Simulation summary

With B3LYP-D4/C-PCM, we obtain for the second transition state in the aqueous cleavage of the V-O bond of VO(OH)2-OVO(OH)2 (a cluster model of V2O5) by HF (3 further explicit waters, etchant at 1 mol/L, a path on which the metal first binds the new group; at this point: H transfer) a distance between the central V and the leaving O of 1.864 Å and a magnitude of the imaginary vibrational frequency of 416 1/cm.